According to DFT-PBEsol, the (0001) surface plane of Zn4Au3Rh2 [P-3m1] (thickness t = 8.2 Å) has a vacuum work function of 4.80 eV.

At the DFT-PBEsol level, the (010) surface plane of Al2Co3Ti [Cmmm] (thickness t = 12.2 Å) shows a vacuum work function of 4.65 eV.

At the DFT (LDA) level, a (100) film of SrPdZnSn2 (about 9 Å thick (on the ordered crystal's own axes), with Ni for the outermost Pd) shows a vacuum work function of 3.55 eV.

According to BEEF-vdW, a (11-20)-cut slab of ZnAg2La (ca. 11 Å thick, in the ordered crystal's own setting, outermost Ag sites occupied by Cu) has a vacuum work function of 3.63 eV.

According to DFT (r2SCAN), the (11-20) surface plane of SnCoMg2 [P63/mmc] (thickness t = 8.8 Å) has a vacuum work function of 4.20 eV.

According to DFT (r2SCAN), a (100)-cut slab of In2CuPd8 (ca. 13 Å thick, in the ordered crystal's own setting, outermost In sites occupied by Sn) has a vacuum work function of 4.56 eV.

At the DFT (r2SCAN) level, the (110) surface plane of Cu2NiFe [P4mm] (thickness t = 7.1 Å) shows a vacuum work function of 4.55 eV.

According to hybrid DFT (HSE06), the (100) surface plane of Ni2Pt3Co3 [Immm] (thickness t = 9.1 Å) has a vacuum work function of 4.55 eV.

At the DFT (r2SCAN) level, a (110)-cut slab of VTi3 (t ≈ 11 Å, outermost Ti atoms replaced with Zr) shows a vacuum work function of 2.98 eV.

According to HSE03, the (100) surface plane of Cu2Ni3Co [Pmn21] (thickness t = 4.9 Å) (remark: doubtful) has a vacuum work function of 4.25 eV.

According to DFT-PBEsol, the (11-20) surface of Sc3O [P6322] (11.1 Å film) has a vacuum work function of 3.00 eV.

At the MS1 level, the (110) surface plane of InLa3Mg2 [P4/mmm] (thickness t = 11.0 Å) shows a vacuum work function of 3.16 eV.

According to r2SCAN+SOC, the (100) surface plane of SnNb2Hf [P21/m] (thickness t = 8.5 Å) has a vacuum work function of 3.85 eV.

At the HSE03+SOC level, the (100) surface plane of BiPt2Y2 [P4/mbm] (thickness t = 3.9 Å) shows a vacuum work function of 4.20 eV.

According to DFT (LDA), the (100) surface plane of TiSiSb [P4/nmm] (thickness t = 10.8 Å) has a vacuum work function of 4.53 eV.

According to HISS, the (101) surface plane of Pt2Rh4Sc2B [I4/mmm] (thickness t = 18.4 Å) has a vacuum work function of 4.66 eV.

At the r2SCAN+rVV10 level, the (100) surface of RhCo2Pt [I-4m2] (3.7 Å film) shows a vacuum work function of 4.86 eV.

At the MS-PBEl level, the (100) surface plane of MoP2 [Cmc21] (thickness t = 4.7 Å) shows a vacuum work function of 4.22 eV.

At the vdW-DF-cx level, the (010) surface plane of GaAg2S3 [Cc] (thickness t = 17.9 Å) shows a vacuum work function of 6.03 eV.

At the r2SCAN+SOC level, the (111) surface plane of Pb3Yb [Pm-3m] (thickness t = 8.3 Å) shows a vacuum work function of 3.73 eV.

At the DFT (r2SCAN) level, the (100) surface plane of AuMnO3 [P21/m] (thickness t = 13.3 Å) (remark: not the ground state) shows a vacuum work function of 5.60 eV.

According to r2SCAN+rVV10, the (001) surface plane of Cu8Ni [I4/mmm] (thickness t = 3.6 Å) has a vacuum work function of 4.84 eV.

According to hybrid DFT (HSE06), the (110) surface plane of MoWNb [I4mm] (thickness t = 11.2 Å) has a vacuum work function of 4.59 eV.

According to HISS, the (10-10) surface of Y2ZrZn3 [P-3m1] (4.2 Å film) has a vacuum work function of 3.11 eV.

According to hybrid DFT (HSE06), a (110)-cut slab of AlPt2Co3 (~8 Å slab cut parallel to the {110} planes of the tetragonal parent structure) (remark: doubtful) has a vacuum work function of 4.59 eV.

According to DFT (r2SCAN), the (100) surface plane of ordered Hf0.5Zr0.5AsS [Imm2] (thickness t = 7.1 Å) has a vacuum work function of 4.22 eV.

According to DFT-PBEsol, the (100) surface plane of Rh2HfY2 [P4/mbm] (thickness t = 10.4 Å) has a vacuum work function of 3.36 eV.

According to hybrid DFT (HSE06), the (11-20) surface plane of Sn4Ni3Pt2 [P3m1] (thickness t = 4.2 Å) has a vacuum work function of 4.49 eV.

At the DFT-PBEsol level, the (11-20) surface plane of NbTa2VC4 [R-3m] (thickness t = 4.6 Å) shows a vacuum work function of 4.21 eV.

According to DFT (r2SCAN), the (10-11) surface plane of Fe6MgGe4 [R-3m] (thickness t = 8.4 Å) (remark: doubtful) has a vacuum work function of 3.79 eV.

According to hybrid DFT (HSE06), a (10-10) film of HfAgZn (about 13 Å thick (on the ordered crystal's own axes), with Au for the outermost Ag) has a vacuum work function of 4.15 eV.

According to DFT-PBEsol, the (010) surface of AgCu2AuSn2 [Cmcm] (12.6 Å film) has a vacuum work function of 4.45 eV.